Mo(110)-(2×1)-O (θ = 1/2, 3-fold hollow sites), surface Mo atom (bonded to O and 10 Mo, and to Cl of the adsorbate; 1.1 Å below the adsorbate-free surface's top heavy atom; one of 3 alike) beside intact adsorbed WCl5, coverage 0.89 per nm² by r2SCAN ΔSCF on r2SCAN+rVV10 geometries (remark: its lab check passed, but had no case like this; partly dissociated, with a bond stretched by over 18%; at best metastable, as a reacted form is lower; may include a change of magnetic state) -> core-level Mo 3d5/2 binding energy (from the Fermi level, calibrated to one measured line) 228.09 eV, core-level Mo 3d5/2 binding-energy shift (relative to the substrate's own line) 0.19 eV, final-state (screening) part of the Mo 3d5/2 shift (relative to the substrate's own line) -0.13 eV